DFT results

With WC, we obtain for an atomically thin sheet of TlI (thallium iodide) (+2% biaxial strain in its plane) a hole effective mass (harmonic mean over directions) of 0.395 m0.
With vdW-DF-C09, we obtain for cubic perovskite lead metastannate (space group No. 221) (remark: doubtful) a hole effective mass (harmonic mean over directions) of 1.520 m0.
With vdW-DF-cx, we obtain for monoclinic hafnium oxide (space group No. 14) (+3% uniaxial strain along [010]) a hole effective mass (harmonic mean over directions) of 2.946 m0.
Calculations on CuTaO3 (space group Cmcm) with PBEsol (remark: doubtful) yield a hole effective mass (harmonic mean over directions) of 2.091 m0.
Calculations on InGaAlP3 (space group Cm) (at 4 GPa) with r2SCAN yield a hole effective mass (harmonic mean over directions) of 0.302 m0.
Calculations on ordered CuIn₀.₇₅Ga₀.₂₅O₂ (space group No. 10) (+1% uniaxial strain along [100]) with LDA (remark: doubtful: the gap is so narrow that the bands may be inverted) yield a hole effective mass (harmonic mean over directions) of 1.426 m0.
Calculations on ScNbO4 (space group P-4m2) (on the lattice of YNbO4) with r2SCAN (remark: doubtful) yield a hole effective mass (harmonic mean over directions) of 1.754 m0.
With LDA, we obtain for cubic lead titanate (space group No. 221) (at 4 GPa) a hole effective mass (harmonic mean over directions) of 0.413 m0.
Calculations on ordered PbS₀.₅Se₀.₅ (space group No. 38) with rVV10 yield a hole effective mass (harmonic mean over directions) of 0.228 m0.
Calculations on NaLaBiI (space group P4/mmm) with r2SCAN (remark: doubtful: the gap is so narrow that the bands may be inverted) yield a hole effective mass (harmonic mean over directions) of 0.131 m0.
Calculations on ScBN₂ (space group No. 156) with LDA+SOC yield a hole effective mass (harmonic mean over directions) of 1.088 m0.
With r2SCAN, we obtain for Li2SiO3 (space group Cmc21) (-3.6% biaxial strain in the (001) plane) a hole effective mass (harmonic mean over directions) of 2.928 m0, a strain-induced change in total energy of 15.95 meV per atom and a direction-averaged in-plane stress σip (positive for tension) of -7.122 GPa.
Calculations on AlBN₂ (space group No. 156) (at 10 GPa) with PBE yield a hole effective mass (harmonic mean over directions) of 0.953 m0.
Calculations on Li₂CaMn₃O₈ (space group No. 166) with PBE (remark: doubtful) yield a hole effective mass (harmonic mean over directions) of 3.209 m0.
With PBEsol, we obtain for Be2ZnBr6 (space group C222) (remark: doubtful) a hole effective mass (harmonic mean over directions) of 2.316 m0.
With r2SCAN, we obtain for ScZnAlO4 (space group R3m) (-1.2% biaxial strain in the (0001) plane) (remark: doubtful) a hole effective mass (harmonic mean over directions) of 1.833 m0.
With PBE+U, we obtain for ordered Ba₀.₅Sr₀.₅Zr₀.₅Ti₀.₅O₃ (space group No. 25) (remark: doubtful) a hole effective mass (harmonic mean over directions) of 1.403 m0.
With rVV10, we obtain for ordered GeS₀.₅Se₀.₅ (space group No. 38) (remark: doubtful) a hole effective mass (harmonic mean over directions) of 0.172 m0.
With PBEsol, we obtain for Li2PdH4 (space group I4/mmm) a hole effective mass (harmonic mean over directions) of 1.100 m0, a VRH shear modulus G of 13.72 GPa, a polycrystalline Young's modulus (Hill) of 36.14 GPa, a C11 of 92.29 GPa and a C12 of 5.87 GPa.
Measurements on unstrained SiC (4H, P63mc) find a hole mass of 1 m_e (300 K). Calculations on SiC (silicon carbide) (space group No. 156) (+3% uniaxial strain along [0001], other dimensions held) with PBE yield a hole effective mass (harmonic mean over directions) of 0.611 m0.
With PBEsol, we obtain for an atomically thin sheet of SnPt₂S₂Te₃Se (+1.2% uniaxial strain along a shortest lattice vector) (remark: doubtful) a hole effective mass (harmonic mean over directions) of 0.833 m0.
With LAK, we obtain for Cs₄Pb₃GeBr₁₂ (space group No. 229) a hole effective mass (harmonic mean over directions) of 0.184 m0.
With rev-vdW-DF2, we obtain for Pb2ZrTiO6 (space group Pmm2) (remark: doubtful) a hole effective mass (harmonic mean over directions) of 0.530 m0.
Calculations on LaBiGa2O6 (space group R3) with BLYP yield a hole effective mass (harmonic mean over directions) of 2.019 m0, a VRH shear modulus G of 54.10 GPa, a polycrystalline Young's modulus (Hill) of 138.1 GPa, a C11 of 220.3 GPa and a C12 of 100.9 GPa.
Calculations on an atomically thin sheet of BN (boron nitride) with PBE yield a hole effective mass (harmonic mean over directions) of 0.646 m0.
With PBEsol, we obtain for Y₂O₃ (yttrium oxide) (space group No. 11) (+1.5% biaxial strain in the (010) plane, other dimensions held) a hole effective mass (harmonic mean over directions) of 1.189 m0, a strain-induced change in total energy of 6.752 meV per atom and a direction-averaged in-plane stress σip (positive for tension) of 5.373 GPa.
Calculations on ordered W₀.₅Mo₀.₅Te₂ (space group No. 187) with PBEsol+D3(BJ) yield a hole effective mass (harmonic mean over directions) of 5.597 m0, a VRH shear modulus G of 54.51 GPa, a polycrystalline Young's modulus (Hill) of 127.8 GPa, a C11 of 161.4 GPa and a C12 of 30.79 GPa.
Calculations on CaCH₂S₃Cl (space group No. 12) with r2SCAN yield a hole effective mass (harmonic mean over directions) of 1.107 m0.
Calculations on BaH2GeO4 (space group I-42d) (at 6 GPa) with PBEsol (remark: doubtful) yield a hole effective mass (harmonic mean over directions) of 3.907 m0.
Calculations on ordered Hf₀.₂₅Zr₀.₇₅Se₂ (space group No. 115) with r2SCAN+D3(BJ) yield a hole effective mass (harmonic mean over directions) of 0.312 m0.
With revTPSS, we obtain for Cs2PbSnBr6 (space group Fm-3m) (+1.6% uniaxial strain along [001], other dimensions held) a hole effective mass (harmonic mean over directions) of 0.120 m0.
Calculations on AlBAsSb (space group R3m) with PBE+D3(BJ) yield a hole effective mass (harmonic mean over directions) of 0.220 m0, a VRH shear modulus G of 55.81 GPa, a polycrystalline Young's modulus (Hill) of 135.7 GPa, a C11 of 160.8 GPa and a C12 of 37.23 GPa.